Compound  Symmetry  Functional  Remark  Result
CdMg2Zn2S2Te3  Cm  r2SCAN+rVV10  doubtful  hole mass (harmonic mean over directions) 0.373 m_e
BeHg2Zn2Te5  R3m  DFT (PBEsol)  -  hole mass (harmonic mean over directions) 0.095 m_e; shear modulus (Hill average) 19.96 GPa; Young's modulus (Hill average) 52.49 GPa; elastic constant C11 73.92 GPa; elastic constant C12 31.92 GPa